First-principles data

| compound | space group | system | functional | remark | calculated VBM–CBM gap [eV] |
|---|---|---|---|---|---|
| hexagonal CoBC | P-6m2, no. 187 | P = 1.5 GPa | DFT-PBE | - | 0.0 |
| rhombohedral Ru₄GeSi₃ | R3, no. 146 | +1.5% strain along [0001], no Poisson relaxation | HSE06@PBE | doubtful: the step to a band edge, which was taken from another method's bands, may not hold here | 0.2 |